{"compound": "RbScGeBr2Cl4", "space_group": "C2, no. 5", "method": "PET-OMat-S (machine-learned potential)", "shear modulus (Hill average) [GPa]": 5.06, "Young's modulus (Hill average) [GPa]": 13.49, "highest zone-centre vibration of the computed cell [cm⁻¹]": 286.8, "energy of mixing from RbScGeCl6 and RbScGeBr6 in the P312 structure [meV/atom]": -1.014, "Poisson's ratio (Hill average)": 0.334, "longitudinal speed of sound in a polycrystal [km/s]": 2.730}
{"compound": "WMo2Ta", "space_group": "P4/mmm", "method": "PET-OMAD-S (machine-learned potential)", "bulk modulus [GPa]": 248}
{"compound": "Ra3CaO4", "space_group": "Cmmm, no. 65", "method": "HISS+SOC", "lowest optical phonon at the zone centre (negative if imaginary) [cm⁻¹]": -124.3}
{"compound": "SrPdZn2", "space_group": "R3m, no. 160", "method": "DFT-PBEsol", "resistivity times mean free path, ρλ (in the basal plane) [10⁻¹⁶ Ω m²]": 9.959, "Poisson's ratio (Hill average)": 0.319, "longitudinal speed of sound in a polycrystal [km/s]": 3.712, "transverse speed of sound in a polycrystal [km/s]": 1.914, "elastic Debye temperature [K]": 227.9}
{"compound": "BaPbWO6", "space_group": "P312, no. 149", "system": "at 6 GPa", "method": "DFT-PBEsol", "mean electronic relative permittivity": 5.221, "long-wavelength refractive index (mean over directions)": 2.285}
{"compound": "Ni2Sn3", "space_group": "P6_3/mmc, no. 194", "method": "rMS-RPBEl", "volume [Å³/atom]": 18.7}
{"compound": "PtAu2Zn3", "space_group": "P4/mmm, no. 123", "method": "DFT-HSE06", "lowest optical phonon at the zone centre (negative if imaginary) [cm⁻¹]": 45.27}
{"compound": "Cs2Sb2OTe3", "space_group": "P1, no. 1", "method": "MACE-MPA-0 (machine-learned potential)", "shear modulus (Hill average) [GPa]": 3.87, "Young's modulus (Hill average) [GPa]": 10.18, "Poisson's ratio (Hill average)": 0.317, "longitudinal speed of sound in a polycrystal [km/s]": 1.828, "transverse speed of sound in a polycrystal [km/s]": 0.946, "elastic Debye temperature [K]": 89.56}
{"compound": "ordered HfS1.5Se0.5", "space_group": "Pm, no. 6", "method": "rVV10", "calculated band gap [eV]": 0.79}
{"compound": "LuCuSn", "space_group": "P63mc", "method": "DFT-PBEsol", "volume [Å³/atom]": 19.8}
{"compound": "RbInW2O8", "space_group": "P-3m1", "method": "DFT-PBEsol", "formation energy [eV/atom]": -2.09}
{"compound": "K2Li2TiSe4", "space_group": "C2/m", "method": "DFT-HSE06", "lowest optical phonon at the zone centre (negative if imaginary) [cm⁻¹]": -84.15}
{"compound": "LaPdGe2Si", "space_group": "I4mm, no. 107", "system": "-2% biaxial strain in the (100) plane", "method": "MACE-MPA-0 (machine-learned potential)", "lowest optical phonon at the zone centre (negative if imaginary) [cm⁻¹]": 85.96}
{"compound": "Pd2CuSn4", "space_group": "R-3m", "system": "at 3 GPa", "method": "BEEF-vdW", "volume [Å³/atom]": 21.4}
{"compound": "CuPN2", "space_group": "I-42d", "method": "DFT-r2SCAN", "volume [Å³/atom]": 9.6}
{"compound": "ordered Sc0.5Al0.5N", "space_group": "R-3m, no. 166", "system": "at 2.5 GPa", "method": "DFT-r2SCAN", "lattice constant a [Å]": 3.029, "lattice constant c [Å]": 14.72, "density [g/cm³]": 4.256, "mean distance to the nearest neighbour [Å]": 2.108, "shortest distance from N to its first shell of neighbours [Å]": 2.078, "longest distance from N to its first shell of neighbours [Å]": 2.198}
{"compound": "MgCd3SeTe3", "space_group": "Pmm2", "system": "+2% uniaxial strain along [010]", "method": "DFT-r2SCAN", "longest distance from Cd to its first shell of neighbours [Å]": 2.835, "mean transverse strain [%]": -0.728}
{"compound": "Zn3Hg3SeTe5", "space_group": "Pmm2", "method": "r2SCAN+D4", "mean electron effective mass [m_e]": 0.04}
{"compound": "Sr2SnTe3", "space_group": "Immm, no. 71", "method": "HSEsol", "calculated smallest direct gap [eV]": 1.593}
{"compound": "Au2ZnSnSeTe3", "space_group": "Cm, no. 8", "method": "DFT-HSE06", "formation energy [eV/atom]": -0.25}
{"compound": "TiMoCN", "space_group": "P31m, no. 157", "method": "PET-OMAD-S (machine-learned potential)", "bulk modulus [GPa]": 263}
{"compound": "AuInS2", "space_group": "R-3m, no. 166", "method": "AK13", "remark": "doubtful", "hole mass (harmonic mean over directions) [m_e]": 0.760}
{"compound": "filled beta-cristobalite-type CsTaN2", "space_group": "Fd-3m, no. 227", "method": "TASK", "remark": "doubtful", "hole mass (harmonic mean over directions) [m_e]": 0.537}
{"compound": "MgLaSn2", "space_group": "P4/mmm", "method": "rev-vdW-DF2", "density of states within about 0.2 eV of the Fermi level [states/eV per atom]": 0.575}